Calculated properties

Zn<sub>2</sub>SiSe<sub>4</sub> (No. 121)
functional: hybrid DFT (HSE06)
computed minimum vertical gap between the valence and conduction bands: 3.20 eV
crystal density: 4.62 g/cm^3
decomposition energy (negative if stable): 22 meV/atom

Y<sub>4</sub>Pd<sub>7</sub>Pt<sub>8</sub> (No. 83)
functional: DFT (r2SCAN)
computed band gap E<sub>g</sub>: 0.00 eV

Cu<sub>4</sub>Ti<sub>3</sub>O<sub>8</sub> (No. 166)
functional: DFT (r2SCAN)
atomic volume: 11.7 Å3/atom

SrMg15O16 (Im-3m)
functional: DFT (r2SCAN)
atomic volume: 9.8 Å3/atom

LaW<sub>2</sub>AsO<sub>9</sub> (No. 15)
functional: DFT (r2SCAN)
crystal density: 5.46 g/cm^3
decomposition energy (negative if stable): 32 meV/atom
atomization energy per atom: 6.16 eV per atom

MgMo3Se4 (P1)
functional: DFT (r2SCAN)
ΔH<sub>f</sub>: -0.78 eV per atom

Gd<sub>16</sub>CoSi<sub>7</sub>O<sub>40</sub> (No. 1)
functional: hybrid DFT (HSE06)
computed band gap E<sub>g</sub>: 3.02 eV

α-Zn<sub>3</sub>V<sub>2</sub>O<sub>8</sub>, (131)-oriented surface
functional: DFT (r2SCAN)
surface energy: 0.69 J m-2

In4Hf9N6 (P-6m2), (0001) surface
functional: BEEF-vdW, on RPBE's structures
E<sub>ads</sub>(H) from BEEF-vdW: 0.11 eV

PbHf<sub>2</sub>GeO<sub>8</sub> (No. 121)
functional: an optimally tuned hybrid (PBE-based)
tuned short-range exact-exchange mixing parameter: 22.8 %
quadratic spread of the Wannier function used to tune the functional: 1.12 Å²

Sr<sub>3</sub>Cu<sub>2</sub>Sn<sub>2</sub>P<sub>4</sub> (No. 166)
functional: r2SCAN+rVV10
net spin moment: 0.00 μB/atom

Ba<sub>2</sub>Ni<sub>2</sub>CuN<sub>2</sub> (No. 64), (010)-oriented surface
functional: DFT (r2SCAN)
fluorine adsorption energy calculated with the r²SCAN functional: -2.90 eV